Within HSE06, a Se atom occupying an O lattice site (Se_O) in β-Ga2O3 (C2/m) (on the O site with 3 Ga neighbours at a mean 1.91 Å, net spin 0 μB at charge +2 and 1 μB at charge +1) (remark: one charge is never the lowest (negative U)) is found to have an offset ΔQ of the potential energy curve minima for charge states +2 and +1 of 4.22 amu^½ Å and a maximum atomic displacement between charge states +2 and +1 of 0.60 Å.
Within DD-r²SCAN, N on O's site in rhombohedral LaAlO3 (R-3c) (net spin 0 μB at charge +3 and 1 μB at charge +2, in a metastable form at charge +2) (remark: it has rearranged away from the named sites; one charge is never the lowest (negative U)) is found to have an offset ΔQ of the potential energy curve minima for charge states +3 and +2 of 3.25 amu^½ Å and a maximum atomic displacement between charge states +3 and +2 of 0.31 Å.
Interstitial H in wurtzite BeO (P63mc) (net spin 1 μB at charge 0 and 0 μB at charge -1) was studied in DD-r²SCAN (remark: one charge is never the lowest (negative U)), where its offset ΔQ of the potential energy curve minima for charge states 0 and -1 equals 1.51 amu^½ Å and its maximum atomic displacement between charge states 0 and -1 equals 0.22 Å.
Within HISS, an In-vacancy complex (In_Ge–Vac_Ge) in Ge (net spin 1 μB at charge 0 and 0 μB at charge -1) (remark: it has rearranged away from the named sites; the spin is unsure) is found to have an offset ΔQ of the potential energy curve minima for charge states 0 and -1 of 0.90 amu^½ Å and a maximum atomic displacement between charge states 0 and -1 of 0.03 Å.
Within r2SCAN, Hf on Y's site in cubic Y2O3 (Ia-3) (on the Y site with 6 O neighbours at a mean 2.28 Å, net spin 1 μB at charge 0 and 0 μB at charge -1, in a metastable form at charge 0) is found to have an offset ΔQ of the potential energy curve minima for charge states 0 and -1 of 4.14 amu^½ Å and a maximum atomic displacement between charge states 0 and -1 of 0.28 Å.
Within r2SCAN, the Pt–Sb complex (Pt_Si–Sb_Si) in Si (net spin 0 μB at charge +1 and 1 μB at charge 0) is found to have an offset ΔQ of the potential energy curve minima for charge states +1 and 0 of 1.92 amu^½ Å and a maximum atomic displacement between charge states +1 and 0 of 0.11 Å.
Ba on Hf's site next to interstitial H in monoclinic HfO2 (P21/c) (net spin 1 μB at charge -2 and 0 μB at charge -3) was studied in HSE06 (remark: one charge is never the lowest (negative U)), where its offset ΔQ of the potential energy curve minima for charge states -2 and -3 equals 4.03 amu^½ Å and its maximum atomic displacement between charge states -2 and -3 equals 0.36 Å.
The Ge–P complex (Ge_Si–P_Si) in beta-Si3N4 (P6_3/m) (net spin 1 μB at charge 0 and 0 μB at charge -1, in a metastable form at charge -1) was studied in DD-r²SCAN (remark: one charge is never the lowest (negative U)), where its offset ΔQ of the potential energy curve minima for charge states 0 and -1 equals 2.98 amu^½ Å and its maximum atomic displacement between charge states 0 and -1 equals 0.48 Å.
Within HSE06, a Ca vacancy defect (Vac_Ca) in fluorite CaF2 (net spin 0 μB at charge 0 and 1 μB at charge -1) is found to have an offset ΔQ of the potential energy curve minima for charge states 0 and -1 of 6.90 amu^½ Å and a maximum atomic displacement between charge states 0 and -1 of 1.07 Å.
Within HSE06, substitutional C on the Si site near the Al2O3/4H-SiC(0001) interface (0.6 Å into the 4H-SiC from interface 2, the C face, (000-1), of 4H-SiC against Al2O3, at a site bonded to 4 C) (remark: one site in one model; a metastable level; includes a wider rearrangement of the stack; this method missed its lab check; includes rebonding) is found to have a total mass-weighted displacement, 0/-1 of 22.2 amu^½ Å.
The Si–O complex (Si_C–O_i) in 4H-SiC (P6_3mc) (on the hexagonal site of C, net spin 1 μB at charge -1 and 0 μB at charge -2) was studied in HSE06 (remark: one charge is never the lowest (negative U)), where its offset ΔQ of the potential energy curve minima for charge states -1 and -2 equals 1.94 amu^½ Å and its maximum atomic displacement between charge states -1 and -2 equals 0.25 Å.
The Sn–H complex (Sn_C–H_i) in diamond (C) (net spin 0 μB at charge +1 and 1 μB at charge 0) was studied in r2SCAN (remark: the pair isn't bound at some charges), where its offset ΔQ of the potential energy curve minima for charge states +1 and 0 equals 2.18 amu^½ Å and its maximum atomic displacement between charge states +1 and 0 equals 0.81 Å.
A N atom occupying an O lattice site (N_O) in HfSiO4 (I4_1/amd) (net spin 1 μB at charge +2 and 0 μB at charge +1, in a metastable form at charge +2) was studied in DD-r²SCAN (remark: one charge is never the lowest (negative U); the same atoms are lower as another defect; the spin is unsure), where its offset ΔQ of the potential energy curve minima for charge states +2 and +1 equals 2.63 amu^½ Å and its maximum atomic displacement between charge states +2 and +1 equals 0.22 Å.
interstitial O near the interface of SiO2 on Si0.75Ge0.25(001) strained to Si (1.9 Å into the amorphous SiO2 from interface 1, bonded to 1 Ge + 2 Si at charge +1, bonded to 2 Si at charge -2) was studied in HSE06 (remark: one site in one model; one charge is only metastable; not converged with the cell's size; this method missed its lab check; includes rebonding), where its total mass-weighted displacement, 0/-2 equals 13.2 amu^½ Å.
The C–K complex (C_O–K_i) in α-quartz SiO2 (P3_221) (net spin 0 μB at charge +3 and 1 μB at charge +2) was studied in r2SCAN (remark: it has rearranged away from the named sites; the same atoms are lower as another defect; the pair isn't bound at some charges; an unsure charge correction), where its offset ΔQ of the potential energy curve minima for charge states +3 and +2 equals 8.12 amu^½ Å and its maximum atomic displacement between charge states +3 and +2 equals 0.71 Å.
Within HSE06, an O vacancy near the interface of HfO2 on Ga-terminated GaAs(001) (5.7 Å into the amorphous HfO2 from interface 2, the lower cation-terminated (001) face of GaAs against HfO2, at a site bonded to 3 Hf) (remark: one site in one model; one charge is only metastable; includes a wider rearrangement of the stack; the defect moves or rebonds away from this site; not converged with the cell's size; a lower structure may be missing; this method missed its lab check; includes rebonding) is found to have a total mass-weighted displacement, +2/+1 of 6.0 amu^½ Å.